compound	symmetry	case	functional	remark	result
Mn<sub>3</sub>Ni(10-10) surface	P6<sub>3</sub>/mmc	4.3 Å film	vdW-DF2	-	electronic density of states near the Fermi level (within about 0.2 eV) 1.240 states/eV per atom
CoPt4Ni	P4/mmm	-	HSE06	-	electronic density of states near the Fermi level (within about 0.2 eV) 0.338 states/eV per atom; electron spin polarization in an energy window around E<sub>F</sub> -15.56 %; max. atomic spin moment m<sub>s</sub> 2.366 μ_B
BaMg<sub>2</sub>Ga<sub>6</sub>	Immm	-	r2SCAN	-	electronic density of states near the Fermi level (within about 0.2 eV) 0.290 states/eV per atom
Hf4Pd	I4/mmm	(110) surface, 6.8 Å film	r2SCAN	-	electronic density of states near the Fermi level (within about 0.2 eV) 0.991 states/eV per atom
simple cubic polonium(311) surface	-	11.9 Å film	r2SCAN	-	electronic density of states near the Fermi level (within about 0.2 eV) 0.475 states/eV per atom
IrRhCo2	I-4m2	(100) surface, 7.2 Å film	rev-vdW-DF2	-	electronic density of states near the Fermi level (within about 0.2 eV) 1.700 states/eV per atom; electron spin polarization in an energy window around E<sub>F</sub> -24.43 %; max. atomic spin moment m<sub>s</sub> 1.756 μ_B
CaZnSn	F-43m	-	optB88-vdW	-	electronic density of states near the Fermi level (within about 0.2 eV) 0.133 states/eV per atom
Ir<sub>3</sub>Co	Imm2	-	r2SCAN	-	electronic density of states near the Fermi level (within about 0.2 eV) 0.751 states/eV per atom; Fermi velocity averaged over the Fermi surface 4.617 10⁵ m/s; electron spin polarization in an energy window around E<sub>F</sub> -25.67 %; max. atomic spin moment m<sub>s</sub> 2.156 μ_B
Hf<sub>2</sub>PtGe<sub>2</sub>(010) surface	C2/m	6.1 Å film	PBEsol	-	electronic density of states near the Fermi level (within about 0.2 eV) 0.761 states/eV per atom
TiCo<sub>3</sub>	I4/mmm	-	TASK	doubtful	electronic density of states near the Fermi level (within about 0.2 eV) 0.880 states/eV per atom; Fermi velocity averaged over the Fermi surface 3.128 10⁵ m/s; electron spin polarization in an energy window around E<sub>F</sub> -68.44 %; max. atomic spin moment m<sub>s</sub> 1.501 μ_B
Pt<sub>2</sub>PdSi<sub>4</sub>(10-11) surface	R-3m	9.9 Å film	r2SCAN	-	electronic density of states near the Fermi level (within about 0.2 eV) 0.419 states/eV per atom
CrAl(110) surface	P4/nmm	12.6 Å film	LDA	-	electronic density of states near the Fermi level (within about 0.2 eV) 0.696 states/eV per atom
In<sub>6</sub>GaBi<sub>2</sub>	-	(001) film, about 8 Å thick (on the ordered crystal's own axes), with Hg for the outermost In	PBEsol	doubtful	electronic density of states near the Fermi level (within about 0.2 eV) 0.491 states/eV per atom
YRhNiB<sub>2</sub>C(100) surface	I-4m2	3.6 Å film	TM	-	electronic density of states near the Fermi level (within about 0.2 eV) 0.505 states/eV per atom
Mg<sub>2</sub>YAg(110) surface	F-43m	5.0 Å film	r²SCAN+D3(BJ)+SOC	-	electronic density of states near the Fermi level (within about 0.2 eV) 0.717 states/eV per atom
SrCuZn<sub>3</sub>(100) surface	Cmcm	6.0 Å film	r2SCAN	-	electronic density of states near the Fermi level (within about 0.2 eV) 0.467 states/eV per atom
HfCo<sub>4</sub>Ge<sub>6</sub>(001) surface	I-42m	4.3 Å film	HSE06	-	electronic density of states near the Fermi level (within about 0.2 eV) 0.411 states/eV per atom
VMoN<sub>2</sub>	P-6m2	-	PBEsol	-	electronic density of states near the Fermi level (within about 0.2 eV) 0.456 states/eV per atom; Fermi velocity averaged over the Fermi surface 4.425 10⁵ m/s
La<sub>2</sub>Pt<sub>3</sub>PdSn<sub>2</sub>(11-20) surface	P3m1	6.9 Å film	PBEsol	-	electronic density of states near the Fermi level (within about 0.2 eV) 0.621 states/eV per atom
Pt<sub>5</sub>Ag<sub>6</sub>(001) surface	C2/m	13.3 Å film	HSE12	-	electronic density of states near the Fermi level (within about 0.2 eV) 0.337 states/eV per atom
BaPd<sub>2</sub>Sn<sub>2</sub>(100) surface	P4/nmm	9.5 Å film	HSE06	-	electronic density of states near the Fermi level (within about 0.2 eV) 0.470 states/eV per atom
BaMg<sub>2</sub>PtAu(100) surface	I4mm	8.7 Å film	PBEsol	-	electronic density of states near the Fermi level (within about 0.2 eV) 0.432 states/eV per atom
NbRh4Al5	P4/mmm	(110) surface, 6.3 Å film	HISS	-	electronic density of states near the Fermi level (within about 0.2 eV) 0.390 states/eV per atom
MnFe2Ni2	R-3m	(0001) surface, 4.0 Å film	HISS	doubtful: the cells may be in different spin or electronic states, so their differences needn't come from the stated change	electronic density of states near the Fermi level (within about 0.2 eV) 0.187 states/eV per atom; electron spin polarization in an energy window around E<sub>F</sub> 67.29 %